## YIrO5 (C2/c)
r2SCAN meta-GGA results
elongation of the equilibrium shape: 1.45
flatness of the equilibrium shape: 1.22
share of the equilibrium shape on its main form of face: 48 %
mean surface energy of the equilibrium shape: 0.63 J/m²
formation energy of a 5 nm particle: -1.605 eV per atom
sphericity of the equilibrium shape: 0.83

## tin vanadium sulfide (SnV₁₆S₂₄) (#2)
r2SCAN meta-GGA results
elongation of the equilibrium shape: 1.56
flatness of the equilibrium shape: 3.68
share of the equilibrium shape on its main form of face: 68 %
mean surface energy of the equilibrium shape: 0.27 J/m²
formation energy of a 5 nm particle: -1.147 eV per atom
sphericity of the equilibrium shape: 0.61

## BaSr₉Be₄Ti₂N₁₂ (#11)
r2SCAN meta-GGA results
elongation of the equilibrium shape: 1.01
flatness of the equilibrium shape: 1.33
share of the equilibrium shape on its main form of face: 39 %
mean surface energy of the equilibrium shape: 0.76 J/m²
formation energy of a 5 nm particle: -1.033 eV per atom
sphericity of the equilibrium shape: 0.85

## praseodymium osmium silicide (PrOsSi) (#109)
r2SCAN meta-GGA results
elongation of the equilibrium shape: 1.17
flatness of the equilibrium shape: 1
share of the equilibrium shape on its main form of face: 39 %
mean surface energy of the equilibrium shape: 1.32 J/m²
formation energy of a 5 nm particle: -0.262 eV per atom
sphericity of the equilibrium shape: 0.96

## NaTa₄Ni₂₀Cu₄Te₄ (#139)
r2SCAN+rVV10 results
elongation of the equilibrium shape: 1
flatness of the equilibrium shape: 6.62
share of the equilibrium shape on its main form of face: 78 %
mean surface energy of the equilibrium shape: 0.65 J/m²
formation energy of a 5 nm particle: -0.122 eV per atom
sphericity of the equilibrium shape: 0.54

## CsNa3In4Te8 (Cc)
r2SCAN+rVV10 results
elongation of the equilibrium shape: 1.03

## rhodium thallium arsenide (Rh₂TlAs₂) (#129)
r2SCAN meta-GGA results
remark: with most of the surface rearranged
elongation of the equilibrium shape: 1
flatness of the equilibrium shape: 1.65
share of the equilibrium shape on {001}: 21 %

## Na₂Mo₆Se₃S₃ (#11)
r2SCAN+rVV10 results
elongation of the equilibrium shape: 4.52
flatness of the equilibrium shape: 1.01
share of the equilibrium shape on its main form of face: 29 %
mean surface energy of the equilibrium shape: 0.40 J/m²
formation energy of a 5 nm particle: -0.706 eV per atom
sphericity of the equilibrium shape: 0.73

## Hf₂Ta₂Cu₂Ge₂Si₄SeS (#99)
r2SCAN meta-GGA results
elongation of the equilibrium shape: 1
flatness of the equilibrium shape: 5.44
share of the equilibrium shape on its main form of face: 73 %
mean surface energy of the equilibrium shape: 0.63 J/m²
formation energy of a 5 nm particle: -0.526 eV per atom
sphericity of the equilibrium shape: 0.60

## indium bismuth selenide (In₃BiSe) (#11)
r2SCAN+rVV10 results
elongation of the equilibrium shape: 1.07
flatness of the equilibrium shape: 1.16
share of the equilibrium shape on its main form of face: 21 %
mean surface energy of the equilibrium shape: 0.42 J/m²
formation energy of a 5 nm particle: -0.116 eV per atom
sphericity of the equilibrium shape: 0.93

## bismuth titanium oxide (BiTi₈O₇) (#65)
r2SCAN meta-GGA results
elongation of the equilibrium shape: 1.27
flatness of the equilibrium shape: 1.28
share of the equilibrium shape on its main form of face: 39 %
mean surface energy of the equilibrium shape: 1.15 J/m²
formation energy of a 5 nm particle: -2.331 eV per atom

## Ba₈Al₁₀O₅(BO₃)₁₂ (#2)
r2SCAN meta-GGA results
elongation of the equilibrium shape: 1.18
flatness of the equilibrium shape: 1.47
share of the equilibrium shape on its main form of face: 34 %
mean surface energy of the equilibrium shape: 0.83 J/m²
formation energy of a 5 nm particle: -2.986 eV per atom
sphericity of the equilibrium shape: 0.86

## lanthanum telluride (La₅Te₃) (#193)
r2SCAN+rVV10 results
elongation of the equilibrium shape: 1.04
flatness of the equilibrium shape: 1
share of the equilibrium shape on its main form of face: 42 %
mean surface energy of the equilibrium shape: 0.86 J/m²
formation energy of a 5 nm particle: -1.122 eV per atom
sphericity of the equilibrium shape: 0.96

## niobium molybdenum indium boride (NbMoInB₂) (#63)
r2SCAN+rVV10 results
elongation of the equilibrium shape: 1.07
flatness of the equilibrium shape: 5.57
share of the equilibrium shape on its main form of face: 75 %
mean surface energy of the equilibrium shape: 0.88 J/m²
formation energy of a 5 nm particle: -0.381 eV per atom
sphericity of the equilibrium shape: 0.58

## MgZr3N4 (I4/mmm)
r2SCAN meta-GGA results
elongation of the equilibrium shape: 1
flatness of the equilibrium shape: 1.05
mean surface energy of the equilibrium shape: 1.53 J/m²
formation energy of a 5 nm particle: -1.634 eV per atom
sphericity of the equilibrium shape: 0.81

## barium aluminum oxide (Ba₄Al₆O₁₃) (#155)
r2SCAN meta-GGA results
elongation of the equilibrium shape: 1
flatness of the equilibrium shape: 1.85
share of the equilibrium shape on its main form of face: 48 %
mean surface energy of the equilibrium shape: 0.89 J/m²
formation energy of a 5 nm particle: -3.146 eV per atom
sphericity of the equilibrium shape: 0.82

## W₂N (ditungsten nitride) (#194)
r2SCAN meta-GGA results
elongation of the equilibrium shape: 1
flatness of the equilibrium shape: 1.15
share of the equilibrium shape on its main form of face: 25 %
mean surface energy of the equilibrium shape: 2.97 J/m²
formation energy of a 5 nm particle: 0.038 eV per atom
sphericity of the equilibrium shape: 0.94

## CdI2-type zirconium ditelluride
r2SCAN+D4 results
elongation of the equilibrium shape: 1
flatness of the equilibrium shape: 3.8
share of the equilibrium shape on its main form of face: 60 %
mean surface energy of the equilibrium shape: 0.28 J/m²
formation energy of a 5 nm particle: -0.970 eV per atom
sphericity of the equilibrium shape: 0.71

## copper iridium oxide (CuIrO₄) (#65)
r2SCAN meta-GGA results
elongation of the equilibrium shape: 1.15
flatness of the equilibrium shape: 1.66
share of the equilibrium shape on its main form of face: 42 %
mean surface energy of the equilibrium shape: 0.95 J/m²
formation energy of a 5 nm particle: -0.655 eV per atom

## Cs₂SiTe₃ (#12)
r2SCAN+rVV10 results
elongation of the equilibrium shape: 1.41
flatness of the equilibrium shape: 1.14
mean surface energy of the equilibrium shape: 0.16 J/m²
formation energy of a 5 nm particle: -0.743 eV per atom

## rubidium sodium indium oxide (Rb₂Na₃InO₄) (#58)
r2SCAN+rVV10 results
elongation of the equilibrium shape: 1.4
flatness of the equilibrium shape: 1.24
share of the equilibrium shape on its main form of face: 58 %
mean surface energy of the equilibrium shape: 0.55 J/m²
formation energy of a 5 nm particle: -1.491 eV per atom
sphericity of the equilibrium shape: 0.86

## Sc5GeTa18S36 (P312)
r2SCAN+rVV10 results
elongation of the equilibrium shape: 1
flatness of the equilibrium shape: 5.13
share of the equilibrium shape on its main form of face: 73 %
mean surface energy of the equilibrium shape: 0.65 J/m²
formation energy of a 5 nm particle: -1.339 eV per atom
sphericity of the equilibrium shape: 0.61

## CsBa₂W₂ReO₁₂ (#2)
r2SCAN meta-GGA results
elongation of the equilibrium shape: 1.03
flatness of the equilibrium shape: 3.32
share of the equilibrium shape on its main form of face: 61 %
mean surface energy of the equilibrium shape: 0.24 J/m²
formation energy of a 5 nm particle: -2.547 eV per atom
sphericity of the equilibrium shape: 0.73

## KNi4Sc16Ge4Te16 (P2/m)
r2SCAN+rVV10 results
elongation of the equilibrium shape: 1.01
flatness of the equilibrium shape: 5.49
share of the equilibrium shape on its main form of face: 75 %
mean surface energy of the equilibrium shape: 0.37 J/m²
formation energy of a 5 nm particle: -1.129 eV per atom
sphericity of the equilibrium shape: 0.58

## Nd₄Si₂O₇S₃ (#141)
r2SCAN meta-GGA results
elongation of the equilibrium shape: 1
flatness of the equilibrium shape: 1.47
share of the equilibrium shape on its main form of face: 77 %
mean surface energy of the equilibrium shape: 0.98 J/m²
formation energy of a 5 nm particle: -3.025 eV per atom
sphericity of the equilibrium shape: 0.88

## LaMo6Se8 (R-3)
r2SCAN meta-GGA results
elongation of the equilibrium shape: 1.21
flatness of the equilibrium shape: 1
share of the equilibrium shape on its main form of face: 45 %
mean surface energy of the equilibrium shape: 0.52 J/m²
formation energy of a 5 nm particle: -0.805 eV per atom
sphericity of the equilibrium shape: 0.93

## LuYO3 (P63/mmc)
r2SCAN+rVV10 results
elongation of the equilibrium shape: 1.4
flatness of the equilibrium shape: 1
share of the equilibrium shape on its main form of face: 50 %
mean surface energy of the equilibrium shape: 1.44 J/m²
formation energy of a 5 nm particle: -3.673 eV per atom
sphericity of the equilibrium shape: 0.93

## HfZr7Si10Se2 (Amm2)
r2SCAN meta-GGA results
elongation of the equilibrium shape: 1.14
flatness of the equilibrium shape: 5.11
share of the equilibrium shape on its main form of face: 72 %
mean surface energy of the equilibrium shape: 0.63 J/m²
formation energy of a 5 nm particle: -0.792 eV per atom
sphericity of the equilibrium shape: 0.60

## barium silver antimonide (BaAg₃Sb₂) (#12)
r2SCAN+rVV10 results
elongation of the equilibrium shape: 1.08
flatness of the equilibrium shape: 1.14
share of the equilibrium shape on its main form of face: 18 %
mean surface energy of the equilibrium shape: 0.69 J/m²
formation energy of a 5 nm particle: -0.318 eV per atom
sphericity of the equilibrium shape: 0.94

## CdIn₂GeN₄ (#121)
r2SCAN meta-GGA results
elongation of the equilibrium shape: 1
flatness of the equilibrium shape: 1.13
share of the equilibrium shape on its main form of face: 35 %
mean surface energy of the equilibrium shape: 1.61 J/m²
formation energy of a 5 nm particle: 0.096 eV per atom
sphericity of the equilibrium shape: 0.93

## GaTaW₈Se₃S₁₅ (#164)
r2SCAN+rVV10 results
elongation of the equilibrium shape: 1
flatness of the equilibrium shape: 7.8
share of the equilibrium shape on its main form of face: 72 %
mean surface energy of the equilibrium shape: 0.42 J/m²
formation energy of a 5 nm particle: -0.731 eV per atom
sphericity of the equilibrium shape: 0.51

## Sr₃GeO (#62)
r2SCAN+rVV10 results
elongation of the equilibrium shape: 1.05
flatness of the equilibrium shape: 1
share of the equilibrium shape on its main form of face: 57 %
mean surface energy of the equilibrium shape: 0.79 J/m²
formation energy of a 5 nm particle: -1.473 eV per atom
sphericity of the equilibrium shape: 0.91